DFT results

the reaction CH3NCH2* → CH2NCH2* + H* on Mo/N-terminated β-Mo2N(001) by harmonic transition-state theory on rev-vdW-DF2 (remark: this method missed its lab check on barriers) -> log10 of the forward rate constant in s⁻¹ at 200 °C 7.2, log10 of the forward rate constant in s⁻¹ at 300 °C 8.2, log10 of the forward rate constant in s⁻¹ at 400 °C 8.8, log10 of the reaction probability per incident gas molecule at 300 °C 0.0
Ru(0001): cyclo[C(CHC)CHCCHCHCH]* → cyclo[C(CHC)CCCHCHCH]* + H* by harmonic transition-state theory on rev-vdW-DF2 (remark: this method missed its lab check on barriers) -> log10 of the forward rate constant in s⁻¹ at 200 °C 5.1, log10 of the forward rate constant in s⁻¹ at 300 °C 6.6, log10 of the forward rate constant in s⁻¹ at 400 °C 7.7, 300 °C reverse rate constant per site at unit coverages, log10(k/s⁻¹) 7.1
the reaction Mo(Cp)* → Mo(cyclo[CCHCHCHCH])* + H* on Mo(111) by harmonic transition-state theory on r²SCAN+rVV10//rev-vdW-DF2 (remark: the same calculation in rev-vdW-DF2 missed its lab check on barriers) -> log10 of the forward rate constant in s⁻¹ at 200 °C 0.4, log10 of the forward rate constant in s⁻¹ at 300 °C 2.6, log10 of the forward rate constant in s⁻¹ at 400 °C 4.1, 300 °C reverse rate constant per site at unit coverages, log10(k/s⁻¹) 3.0
the reaction Al(CH3)I2* → AlI2* + CH3* on Al-terminated γ-TiAl(110) by harmonic transition-state theory on optB88-vdW//rev-vdW-DF2 (remark: the same calculation in rev-vdW-DF2 missed its lab check on barriers) -> log10 of the forward rate constant in s⁻¹ at 200 °C 9.0, log10 of the forward rate constant in s⁻¹ at 300 °C 9.6, log10 of the forward rate constant in s⁻¹ at 400 °C 9.9, 300 °C reverse rate constant per site at unit coverages, log10(k/s⁻¹) 10.6, log10 of the reaction probability per incident gas molecule at 300 °C 0.0